Calculated properties

According to HSE06 on r2SCAN geometries, a Zn atom (bonded to 4 O; 3.51 Å from the defect) at an O vacancy (charge +2; the missing O was bonded to 1 In and 3 Zn; nearest metals Zn at 2.5 Å, In at 2.8 Å, Zn at 2.9 Å, Zn at 3.0 Å and Zn at 3.1 Å) in amorphous In-Zn oxide (In:Zn = 1:2) (remark: such values missed their lab check; a learned potential made the glass) has a zinc-67 quadrupolar coupling C_Q of 11.0 MHz.
According to HSE06 on r2SCAN geometries, a Zn atom (bonded to 5 O and 1 H; to 5 O without the defect; 1.96 Å from the defect) at interstitial H (charge -1; as H on metal; nearest metals Zn at 1.7 Å, Zn at 2.0 Å, In at 2.4 Å, In at 2.8 Å and Ga at 3.6 Å) in amorphous mixed oxide of indium, gallium and zinc in the atomic proportions 2:3:1 (remark: such values missed their lab check; a learned potential made the glass; usually not the lowest form at this charge; includes a lasting rearrangement of the glass) has a zinc-67 quadrupolar coupling C_Q of 17.7 MHz.
According to HSE06 on r2SCAN geometries, a Zn atom (bonded to 4 O; 2.32 Å from the defect) at interstitial H (charge -1; as a hydroxyl; nearest metals Zn at 2.3 Å, Zn at 2.3 Å, Ga at 2.4 Å, Zn at 2.4 Å and Zn at 2.6 Å) in amorphous gallium zinc oxide with an atomic Ga:Zn ratio of 1:5 (remark: such values missed their lab check; a learned potential made the glass; it may ionize in a larger cell; metals trap two of the electrons, and in HSE06 such forms are almost never as stable as charge +1) has a zinc-67 quadrupolar coupling C_Q of 17.6 MHz.
According to HSE06 on r2SCAN geometries, a Zn atom (bonded to 4 O; 3.28 Å from the defect) at an O vacancy holding two H (charge +2; as one H on metal and a hydroxyl; the missing O was bonded to 2 In and 2 Zn; nearest metals Zn at 1.9 Å, Zn at 1.9 Å, In at 2.6 Å, In at 2.9 Å and Zn at 3.3 Å) in amorphous indium zinc oxide with an atomic In:Zn ratio of 1:5 (remark: such values missed their lab check; a learned potential made the glass) has a zinc-67 quadrupolar coupling C_Q of 15.0 MHz.
At the HSE06 on r2SCAN geometries level, a Zn atom (bonded to 4 O; 3.71 Å from the defect) at an O vacancy holding one H (charge -1; as H on metal; the missing O was bonded to 3 Ga; nearest metals Ga at 1.2 Å, Ga at 1.8 Å, Ga at 2.8 Å, Ga at 2.9 Å and Zn at 3.5 Å) in amorphous gallium zinc oxide with an atomic Ga:Zn ratio of 2:1 (remark: such values missed their lab check; a learned potential made the glass; metals trap two of the electrons; the sign means little, as η is near 1) shows a zinc-67 quadrupolar coupling C_Q of -28.2 MHz.
According to r2SCAN with semicore states, a Zn atom (bonded to 4 O at 1.93 to 2.09 Å) in amorphous gallium zinc oxide with an atomic Ga:Zn ratio of 1:2 (undefected host, quenched structure no. 5) (remark: such values missed their lab check; a learned potential made the glass) has a zinc-67 quadrupolar coupling C_Q of -23.5 MHz.
At the r²SCAN level, a Zn atom (bonded to 4 O; 2.04 Å from the defect) at an O vacancy (charge +2; the missing O was bonded to 4 Zn; nearest metals Zn at 1.9 Å, Zn at 2.0 Å, Zn at 2.2 Å, Zn at 2.5 Å and Zn at 3.4 Å) in amorphous mixed oxide of indium, gallium and zinc in the atomic proportions 1:1:4 (remark: such values missed their lab check; a learned potential made the glass; includes a lasting rearrangement of the glass) shows a zinc-67 quadrupolar coupling C_Q of 29.3 MHz and an EFG asymmetry parameter η of 0.64.
According to LAK on r2SCAN geometries, a Zn atom (neighbours O at 1.88, 2.00 and 2.06 Å; H at 1.62 Å; nearest metal In at 3.02 Å; 1.62 Å from the defect) at an O vacancy holding one H (charge -1; as H on metal; the missing O was bonded to 3 In and 1 Zn; nearest metals In at 1.9 Å, Zn at 2.2 Å, In at 2.3 Å, In at 2.5 Å and Ga at 3.2 Å) in amorphous mixed oxide of indium, gallium and zinc in the atomic proportions 4:1:1 (remark: such values missed their lab check; a learned potential made the glass; it may ionize in a larger cell; metals trap two of the electrons, and in HSE06 such forms are almost never as stable as charge +1) has a zinc-67 quadrupolar coupling C_Q of -21.1 MHz and an EFG asymmetry parameter η of 0.83.
At the HSE06 on r2SCAN geometries level, a Zn atom (bonded to 4 O; 4.00 Å from the defect) at interstitial H (charge +1; as a hydroxyl; nearest metals Zn at 2.5 Å, Zn at 2.5 Å, Zn at 2.6 Å, Ga at 3.1 Å and In at 3.6 Å) in amorphous mixed oxide of indium, gallium and zinc in the atomic proportions 1:3:6 (remark: such values missed their lab check; a learned potential made the glass; includes a lasting rearrangement of the glass; the sign means little, as η is near 1) shows a zinc-67 quadrupolar coupling C_Q of 8.5 MHz.
At the LAK on r2SCAN geometries level, a Zn atom (bonded to 4 O; 3.75 Å from the defect) at interstitial H (charge -1; as a hydroxyl; nearest metals In at 2.3 Å, Zn at 2.3 Å, Zn at 2.6 Å, In at 2.7 Å and In at 2.8 Å) in amorphous mixed oxide of indium, gallium and zinc in the atomic proportions 3:1:1 (remark: such values missed their lab check; a learned potential made the glass; it may ionize in a larger cell; metals trap two of the electrons, and in HSE06 such forms are almost never as stable as charge +1) shows a zinc-67 quadrupolar coupling C_Q of -18.1 MHz.
According to HSE06 on r2SCAN geometries, a Zn atom (bonded to 4 O; 2.88 Å from the defect) at an O vacancy holding one H (charge +1; as H on metal; the missing O was bonded to 1 Ga and 2 Zn; nearest metals Ga at 1.7 Å, Zn at 2.0 Å, Zn at 2.2 Å, Zn at 2.9 Å and Zn at 3.8 Å) in amorphous gallium zinc oxide with an atomic Ga:Zn ratio of 1:1 (remark: such values missed their lab check; a learned potential made the glass) has a zinc-67 quadrupolar coupling C_Q of 28.4 MHz.
According to HSE06 on r2SCAN geometries, a Zn atom (bonded to 4 O; 3.28 Å from the defect) at interstitial H (charge -1; as H on metal; nearest metals In at 1.8 Å, Ga at 1.9 Å, Ga at 2.7 Å, Ga at 3.2 Å and In at 3.2 Å) in amorphous In-Ga-Zn oxide (In:Ga:Zn = 2:1:1) (remark: such values missed their lab check; a learned potential made the glass; the structure isn't a minimum in HSE06; usually not the lowest form at this charge; includes a lasting rearrangement of the glass) has a zinc-67 quadrupolar coupling C_Q of 29.6 MHz.
According to LAK on r2SCAN geometries, a Zn atom (bonded to 4 O; 3.37 Å from the defect) at interstitial H (charge -1; as H on metal; nearest metals Zn at 1.7 Å, In at 1.8 Å, Zn at 2.7 Å, Zn at 2.8 Å and Zn at 3.0 Å) in amorphous In-Ga-Zn oxide (In:Ga:Zn = 2:1:3) (remark: such values missed their lab check; a learned potential made the glass; usually not the lowest form at this charge; includes a lasting rearrangement of the glass; the sign means little, as η is near 1) has a zinc-67 quadrupolar coupling C_Q of -24.7 MHz.
At the HSE06 on r2SCAN geometries level, a Zn atom (bonded to 4 O; 3.74 Å from the defect) at an O vacancy holding one H (charge -1; as H on metal; the missing O was bonded to 2 Ga and 1 Zn; nearest metals Ga at 1.5 Å, Ga at 1.7 Å, Zn at 2.3 Å, Ga at 3.2 Å and Ga at 3.3 Å) in amorphous mixed oxide of indium, gallium and zinc in the atomic proportions 1:3:2 (remark: such values missed their lab check; a learned potential made the glass; metals trap two of the electrons, and in HSE06 such forms are almost never as stable as charge +1) shows a zinc-67 quadrupolar coupling C_Q of -33.7 MHz.
At the HSE06 on r2SCAN geometries level, a Zn atom (bonded to 4 O; 3.79 Å from the defect) at an O vacancy with one H 2.5 Å away (charge -1; as H on metal; the missing O was bonded to 3 In; the metals nearest to the vacant site are In at 1.9 Å, In at 2.2 Å, In at 2.4 Å, In at 2.5 Å and Ga at 3.6 Å) in amorphous mixed oxide of indium, gallium and zinc in the atomic proportions 5:1:6 (remark: such values missed their lab check; a learned potential made the glass; it may ionize in a larger cell; metals trap two of the electrons, and in HSE06 such forms are almost never as stable as charge +1; includes a lasting rearrangement of the glass) shows a zinc-67 quadrupolar coupling C_Q of -14.6 MHz.
According to LAK on r2SCAN geometries, a Zn atom (bonded to 4 O; 2.45 Å from the defect) at an O vacancy (charge +2; the missing O was bonded to 1 In, 1 Ga and 2 Zn; nearest metals Zn at 1.9 Å, Ga at 2.0 Å, Zn at 2.4 Å, In at 2.5 Å and Ga at 3.2 Å) in glassy InGaZnO$_4$ (remark: such values missed their lab check; a learned potential made the glass) has a zinc-67 quadrupolar coupling C_Q of -27.7 MHz.